Simulation summary

According to ωB97X-D3(BJ), gaseous Si2Me6 (name: hexamethyldisilane) has a Si–C distance (center to ligand) of 1.881 Å, a d(Si–Si) of 2.331 Å, a C-Si-C angle (at the central atom) of 109 degrees and a C-Si-Si angle (at the central atom) of 110 degrees. At the ωB97X-D3(BJ) level, the pre-reaction adduct for gas-phase formation of Al(CH3)2(NH2) and Si(CH3)(NH2)3 from Al(CH3)3 and Si(NH2)4 (singlet; second reactant: a molecular model of an amino group; surface modeled: silicon nitride) shows a Si-C bond distance (bond that forms during the reaction) of 3.90 Å and a Mayer bond order for the silicon–carbon bond established in the course of the reaction of 0.00. According to HSE06 on r2SCAN+rVV10 geometries, a polar o-phase (Pca21) HfO2 (010) film with 6 layers of metal ions and vacuum on both sides (top and bottom surfaces each with 1 NH replacing oxygen per 26 Å² cell, polar direction c) (remark: this method missed its lab check; sensitive to the arrangement of H; the k-mesh can miss a band edge) has an ionisation energy from the bulk band edge (mean of both faces) of 7.75 eV. According to TASK, missing O atom with H added, near the boundary of amorphous SiO2 on amorphous InGaZnO4 (model 2) (3.4 Å into the a-InGaZnO4 from interface 2) (remark: one site in one model; a metastable level in HSE06; the glass itself may hold the carrier; the passivant doesn't stay bonded at the defect; includes a wider rearrangement of the stack; its depth differs with its charge; the same calculation in HSE06 missed its lab check) has a +3/+2 trap level above the valence band edge of amorphous InGaZnO4 of 1.64 eV. At the CCSD(T)//ωB97X-D3(BJ) level, the gas-phase dissociative ionization e⁻ + MeCHO → CH2CHO + H⁺ + 2 e⁻ (parent molecule: acetaldehyde) shows a minimum energy thermochemically required for the reaction at 0 K of 17.66 eV. According to a mean-field microkinetic model on r2SCAN+rVV10//rev-vdW-DF2 (worse than guessing on published processes), thermally driven atomic layer deposition of RhSi on RhSi(011) (MnP prototype, b < a < c, Si termination) with the Rh(CH2CHCH2)3 half-cycle followed by the SiH3N(CH3)2 half-cycle (doses: 10 Pa for 2 s then 100 Pa for 10 s, with 5 s purges) (remark: this model missed its lab check; growth from the precursor alone may be false; the precursor already loosens a ligand as it lands; the model has no sink for the precursor's carbon, so any that stays limits growth; no growth of RhSi, with solid C favoured; that may be false, as this functional puts deposition too far uphill) has a net Rh deposition per ALD cycle at 200 °C of 0.11 atoms/nm² and a net Si deposition per ALD cycle at 200 °C of 0.15 atoms/nm². According to ωB97M-V//ωB97X-D3(BJ), electron attachment to an isolated CH2SiH3 molecule with dissociation into neutral SiH3 and the CH2⁻ anion (parent molecule: silylmethyl radical) (remark: not checked against measurements) has a minimum energy thermochemically required for the reaction at 0 K of 3.56 eV. According to DFT-HSE06, an O atom (bonded to 1 H at 0.99 Å, 1 Ga at 1.96 Å, 1 Zn at 2.24 Å and 1 In at 2.47 Å; bonded to the added H; 4.0 Å into the amorphous InGa3Zn2O8 from the interface) at W on Ga's site with added H (charge +4; 2.8 Å into the amorphous InGa3Zn2O8 from the interface) in a stack of non-crystalline Al2O3 layer over a non-crystalline InGa3Zn2O8 underlayer (remark: one small model of the interface; includes a wider rearrangement of the stack; a lower structure may be missing) has an oxygen partial atomic charge (IAO scheme, ground state) of -0.85 e. At the r2SCAN + T-matrix and Boltzmann transport level, aluminum at an interstitial site (Al_i) in diamond (carbon) (1×10²⁰ cm⁻³ of defects in the -1 charge state, neglecting phonon-carrier scattering) (remark: this method missed its lab check on dopants that give free carriers) shows a phonon heat conductivity at a temperature of 200 K of 1050 W/mK, a phonon heat conductivity at a temperature of 400 K of 380 W/mK and a phonon heat conductivity at a temperature of 600 K of 306 W/mK. According to CCSD(T)//ωB97X-D3(BJ), the gas-phase dissociation InMe(nPr) → InMe + nPr (remark: not checked against measurements) has a D_0 of 0.90 eV. According to rev-vdW-DF2, the reaction SiF4* → SiF3* + F* on W(110) (remark: not checked against measurements) has a reaction energy with each species adsorbed separately of -0.86 eV. At the rev-vdW-DF2 level, N2 adsorbed on Mo(110) with an F precoverage of 10.7 nm⁻² (lateral cell area: 1.12 nm²) (remark: this method missed its lab check on clean surfaces; the layer rearranges into a higher form than its reference, and a lower one may exist; the layer has a lower arrangement that the search missed) shows a binding energy to the surface (negative if bound) of -1.06 eV and a change in adsorption energy relative to the clean surface (positive = weaker binding) of 0.54 eV. At the PBE0-D3(BJ)//ωB97X-D3(BJ) level, the gas-phase dissociative electron attachment e⁻ + OsH2 → OsH⁻ + H (remark: not checked against measurements; a ground state's spin is unsure) shows a minimum energy thermochemically required for the reaction at 0 K of 1.94 eV. At the optB88-vdW//r2SCAN+rVV10 level, the reaction N-H* + RuCp2 → N-Ru(C5H5)* + CpH (RuCp2 = bis(cyclopentadienyl)ruthenium) on amorphous Si3N4 surface with 4.3 NH2 nm⁻² and 4.3 NH nm⁻² (slab cell with a surface area of 1.16 nm²) (remark: not checked against measurements; its edge-sharing tetrahedra may be unusually reactive; one patch of a glass that a learned potential made; the slab has a lower form) shows an adsorbed-product state energy with respect to the isolated reactants of 0.73 eV, an overall energy change of reaction from isolated reactants to isolated products of 1.65 eV and a desorption energy of the gaseous by-product of 0.92 eV. According to r2SCAN ΔSCF, an O atom (of a hydroxyl; neighbours Ga at 1.86 Å (which has 4 O), Ga at 1.87 Å (4 O); H at 1.046 Å; 1.05 Å from the defect) at interstitial H (charge -1; as a hydroxyl; nearest metals Ga at 2.4 Å, Ga at 2.4 Å, In at 2.6 Å, In at 2.6 Å and Ga at 3.0 Å) in amorphous In-Ga-Zn-O (In:Ga:Zn = 1:3:2) (remark: a learned potential made the glass; it may ionize in a larger cell; metals trap two of the electrons, and in HSE06 such forms are almost never as stable as charge +1; without the cell's charged background, about 0.2 eV higher per unit of positive charge) has a ΔBE(O 1s) relative to the O mean in the defect-free film of 1.31 eV. According to ωB97M-V/SMD//B3LYP-D4, the reaction in water in which peracetic acid oxidizes the Si–Si bond of SiH2(OH)–Si(OH)3 (a molecular model of silicon) (3 extra explicit H2O, [etchant] = 1 M, multistep oxidation pathway) (remark: this method missed its lab check) has a gas-phase ΔEel part of the activation Gibbs energy at 25 °C of 4.7 kJ mol⁻¹, a continuum solvation component of the Gibbs free energy barrier at 25 °C of -4.3 kJ mol⁻¹, a vibrational zero-point term in the activation Gibbs energy at T = 25 °C of 12.8 kJ mol⁻¹, a ΔH‡_thermal (25 °C, excl. ZPE) of -6.5 kJ mol⁻¹ and a ΔG‡ − ΔH‡ at 25 °C (entropic term, −TΔS‡) of 68.3 kJ mol⁻¹. At the r2SCAN+rVV10 level, the reaction Ru(EtCp)2 → C14H17Ru* + H* (by C-H scission; Ru(EtCp)2 = bis(ethylcyclopentadienyl)ruthenium) at a full inhibitor layer of benzaldehyde (bound by benzaldehyde → C7H5O* + ½ H2; 2.5 per nm²), less one molecule per cell, on clean ruthenium (0001) surface (slab cell with a surface area of 1.57 nm²) shows a partial charge of the reacting C atom at the transition state from Bader analysis of -0.29 e and a partial charge of the reacting H atom at the transition state from Bader analysis of 0.01 e. According to CCSD(T)//ωB97X-D3(BJ), dissociative attachment (e + CCl → C + Cl⁻, gas phase) (remark: not checked against measurements) has a minimum energy thermochemically required for the reaction at 0 K of 0.55 eV. At the LDA on rescaled PBEsol geometries level, a (110)-oriented surface of nickel disilicide (NiSi2) (fluorite structure, unreconstructed, stoichiometric, vicinal to (111), terraces terminated by a complete Si-Ni-Si trilayer, most stable edge termination in PBEsol at mid-range chemical potentials, lowest-coordinated atom 6-fold Ni) (remark: not checked against measurements) shows a vacuum work function of 4.8 eV. According to DD-r2SCAN, a gold substitutional on aluminum (Au_Al) in α-aluminum oxide (R-3c) (ground-state configuration in each charge state) (remark: not checked against measurements) has a (0/-) thermodynamic transition level above the valence band edge of 4.77 eV, a shift per unit pressure of the (0/-1) defect level measured from the valence band edge, ET − EV of 17 meV/GPa and a pressure coefficient of the energy separation from the (0/-1) level up to the CBM of 33 meV/GPa. According to one-shot HSE06 on r2SCAN+rVV10 orbitals and geometries, a free-standing (101) film of 6 cation layers cut from tetragonal (P42/nmc) ZrO2 (indexed on a 3.6 × 3.6 × 5.2 Å cell, bare) (remark: not checked against measurements) has a surface energy per unit area (mean of both faces) of 1.2 J/m^2, an E_rel (reference: bulk monoclinic P21/c) of 371.4 meV per cation and a bulk energy difference ΔE, parent phase minus monoclinic (P21/c) phase of 96.6 meV per cation. At the DFT-r2SCAN level, a Zn atom (bonded to 4 O; 3.58 Å from the defect) (the lower in shift of 2 such) at interstitial H (charge -1; as H on metal; nearest metals Ga at 1.7 Å, In at 2.0 Å, In at 2.4 Å, In at 3.2 Å and Ga at 3.4 Å) in amorphous InGaZnO4 of low density (4.75 g/cm³) (remark: not checked against measurements; a learned potential made the glass; usually not the lowest form at this charge; without the cell's charged background, about 0.2 eV higher per unit of positive charge; with the core hole its sign may differ) shows an initial-state Zn 1s core-level shift (CLS) from the mean Zn binding energy in the defect-free film of -0.06 eV and a ΔEB(Zn 1s, initial state) with respect to the same site in the defect-free cell of -0.20 eV. At the r2SCAN+rVV10 level, the band of the bend of AsH bonded to three Al (the higher in wavenumber of 2 such; one mode per cell) at the reacting site after the step AsH2C(CH3)3(g) → AsHC(CH3)3* + H* (at two bonded surface atoms (bare Al and bare As)) on clean AlAs(110) (1.4 nm² cell) (remark: not checked against measurements; the product may have lower forms) shows an IR intensity per cell with the field normal to the surface of 0.0 km/mol. According to ωB97X-D3(BJ), gaseous HCOOMe⁻ (doublet, in loosely held pieces, anion of: methyl formate) (remark: the ion is at best metastable) has a zero-point energy EZP of 1.408 eV, a lowest harmonic vibrational frequency of 34 1/cm and a highest harmonic frequency of 3268 1/cm.